KNaMnH6 in F-43m by r2SCAN meta-GGA (remark: doubtful: the cell and its end members may not have kept one structure) -> ΔH_mix relative to K2MnH6 (Fm-3m) and Na2MnH6 (Fm-3m) 16.80 meV atom⁻¹